LC-ωPBE-D3(BJ)/SMD//B3LYP-D4 gives the oxidation of the germanium model compound GeH(GeH3)2–GeH3 at its Ge–Ge bond by the ClO⁻ anion in water (microsolvated by 3 additional waters, 1 mol/L etchant, concerted oxidation) (remark: this method missed its lab check; only the oxidant's O transfer was searched, and its Cl transfer may be much faster; ωB97M-V's barriers for Ge and SiGe are far above those from measured etch rates) a ΔG‡(25 °C, largest rise from reactants or any earlier minimum) of 150.4 kJ/mol and a log10(k_Eyring/s⁻¹) per bond at 25 °C with 1 mol/L etchant of -13.6.